First-principles data

At the r2SCAN level, Ga2CuPt2La [Cmmm] shows a partial DOS of La 5d states at E_F per eV and La atom of 0.84, a partial DOS of La 4f states at E_F per eV and La atom of 0.086, a partial DOS of Pt 5d states at E_F per eV and Pt atom of 0.26, a partial DOS of Cu 3d states at E_F per eV and Cu atom of 0.20, a partial DOS of Ga 4s states at E_F per eV and Ga atom of 0.062 and a partial DOS of Ga 4p states at E_F per eV and Ga atom of 0.37.

According to r2SCAN, Ba8Au3 [R-3] has a computed bandgap energy of 0.00 eV.

According to r2SCAN, GaZn2Sr4 [R-3m] has a DOS at E_F of 0.74 per eV per atom.

At the r²SCAN+U level, CoNiMg14O16 [P4/mmm] shows a d_NN(Mg–O) of 2.08 angstrom, a d_NN(Co–O) of 2.10 angstrom and a d_NN(Ni–O) of 2.10 angstrom.

At the r²SCAN+rVV10 level, Ag2CdSiTe3Se [Cm] shows a bulk modulus under hydrostatic loading of 46.1 GPa.

According to r2SCAN, Sc2Cr2Co15 [R-3m] has an occupation n_3d per Sc atom of 1.9, a barycentre of the filled part of the Sc 3d band referenced to the Fermi energy of -2.38 eV, an occupation n_3d per Cr atom of 5.1, a barycentre of the filled part of the Cr 3d band referenced to the Fermi energy of -2.28 eV, an occupation n_3d per Co atom of 7.8 and a barycentre of the filled part of the Co 3d band referenced to the Fermi energy of -2.88 eV.

At the r2SCAN level, AlPd6La2 [R-3m] shows a real part of the dielectric function at 633 nm of 8.5 and an ε_2 at 633 nm of 16.

According to r2SCAN, NiMn4Zr5 [P4/mmm] has a modulus of elasticity in shear of 46.6 GPa, a tensile modulus of 120 GPa, a Poisson's coefficient ν of 0.28, a D_calc of 6.65 g/cm^3, a bulk modulus under hydrostatic loading of 91.6 GPa and an elastic anisotropy index Aᵁ of 0.68.

According to HSE06, NbCa3As3O [Pnma] has a computed min. direct gap of 1.82 eV and a computed band gap in the presence of spin-orbit coupling of 1.77 eV.

At the r²SCAN+U level, InFeLa2O6 [P2_1/c] shows a d_NN(Fe–O) of 2.03 angstrom, a d_NN(In–O) of 2.16 angstrom and a d_NN(La–O) of 2.39 angstrom.

According to r2SCAN, CuZrSi [P4/nmm] has an elastic constant C11 of 261 GPa, an elastic constant C12 of 95.6 GPa, an elastic constant C13 of 101 GPa, an elastic constant C33 of 269 GPa, an elastic constant C44 of 98.6 GPa and an elastic constant C66 of 134 GPa.

According to r2SCAN, Au2AgBa6N [R3] has an average Bader volume per Ba atom of 37.7 Å3, an average Bader volume per Ag atom of 47.6 Å3, an average Bader volume per Au atom of 50.4 Å3 and an average Bader volume per N atom of 22.2 Å3.

At the r2SCAN level, In4YSrO8 [R3m] (remark: metallic, and in good metals electrons carry most of the heat) shows a K/μ of 3.68, a longitudinal elastic wave velocity (v_l) of 5.37 km/s, a v_t of 2.40 km/s, an average speed of sound of 2.71 km/s, a characteristic Debye temperature Θ of 326 K and a minimal lattice thermal conductivity (k_min) of 0.93 W m⁻¹ K⁻¹.

According to r2SCAN, GaInRh [P-62m] has an interband imaginary permittivity ε″ at 0.5 eV of 74, an interband imaginary permittivity ε″ at 0.75 eV of 48, an interband imaginary permittivity ε″ at 1 eV of 43, an interband imaginary permittivity ε″ at 1.25 eV of 36, an interband imaginary permittivity ε″ at 1.5 eV of 32 and an interband imaginary permittivity ε″ at 2 eV of 17.

At the r2SCAN level, Mg8AgAu2 [C2/m] shows a d_NN(Mg–Au) of 2.68 angstrom and a d_NN(Mg–Ag) of 2.82 angstrom.

According to r²SCAN+rVV10, Ca3Cu2Sn2P4 [P-3m1] has a volume per atom of 21.6 Å^3/atom.